At the harmonic transition-state theory on RPBE//rev-vdW-DF2 level, the reaction CCCCC* → CCC* + C2* on Rh(111) shows a log10 of the forward rate constant in s⁻¹ at 200 °C of -3.2, a log10 of the forward rate constant in s⁻¹ at 300 °C of -0.4, a log10 of the forward rate constant in s⁻¹ at 400 °C of 1.5 and a common logarithm of the rate constant of the back reaction in s⁻¹ per site, at 300 °C and unit coverages of 1.4.